Pnma SrSnO3(010) on Pm-3m SrTiO3(100) was studied in HSE (remark: this method missed its lab check), where its valence-band offset (film minus the substrate) equals -0.43 eV and its conduction-band offset (film minus the substrate) equals -0.17 eV.
InGaP2 (100) (P-4m2) [zincblende (110)] grown on ZnSnAs2 (110) (I-42d) was studied in r²SCAN+rVV10, where its interface separation work (W_sep) equals 1.71 J/m2, its shortest interatomic distance across the interface equals 2.35 angstrom and its interface dipole Δ equals 0.20 eV.
the TiN/InAlP2 (001) metal-semiconductor junction was studied in r²SCAN with HSE06 band edges (remark: this method failed a lab check: a barrier's change between two contacts on one III–V crystal; this method failed a lab check: a barrier's change between two nitrides or other such compounds on Si or Ge), where its n-type SBH equals 1.37 eV and its p-type SBH equals 0.87 eV.
Within r²SCAN+rVV10, BeTe (110) (F-43m) grown on Ca2SnO4 (101) (Pbam) is found to have an interface separation energy of 1.14 J/m2, a shortest interatomic distance across the interface of 1.51 angstrom and an interface dipole Δ of 1.82 eV.
Within r²SCAN+rVV10, LaScO3 (100) (Pnma) grown on WC (10-10) (P-6m2) (remark: this method missed its lab check) is found to have a zero-frequency relative permittivity of the film's bulk crystal in the out-of-plane direction of 28.2 and an optical permittivity ε_opt of the film material (bulk crystal, along the film normal) of 4.65.
a Tc3Ru gate electrode on a-HfO2 was studied in r²SCAN (remark: a learned potential made the glass), where its electrode work function (WF) after interface cleavage equals 4.271 eV and its W_sep (unrelaxed) equals 2.522 J/m2.
CuInS2 (110) (I-42d) grown on GaP (110) (F-43m) was studied in r²SCAN+rVV10, where its valence-band offset (film minus the substrate) equals 0.31 eV.
the Yb3Ge5/GaN (0001) metal-semiconductor junction was studied in r²SCAN with HSE06 band edges (remark: this method failed its lab check), where its n-type SBH equals 1.92 eV and its p-type SBH equals 1.23 eV.
Within r²SCAN with HSE06 band edges, the ZrW2/CdSe (0001) metal-semiconductor junction (remark: this method failed its lab check) is found to have an n-type SBH of -0.58 eV and a p-type SBH of 2.00 eV.
YPt3 (100) (Pm-3m) grown on Te (10-10) (P3121) was studied in r²SCAN+rVV10 (remark: this method failed a lab check: work of separation), where its interface separation energy equals 2.35 J/m2.
Within HSE06 with spin–orbit coupling, the Cd0.875Mg0.125S0.75Te0.25/InxGa1−xAs (x = 0.75) heterojunction on a (110) Hg0.3125Mg0.6875Se substrate is found to have a valence-band offset (first layer minus the second layer) of -0.818 eV, a calculated band gap Eg of the first layer of 1.589 eV and a calculated band gap Eg of the second layer of 0.365 eV.
Within r²SCAN, a crystalline Mo3Ru gate electrode on a-ZrO2, with 4.5 interfacial O atoms per nm² (remark: a learned potential made the glass; this method failed its lab check) is found to have a gate electrode EWF of 4.382 eV.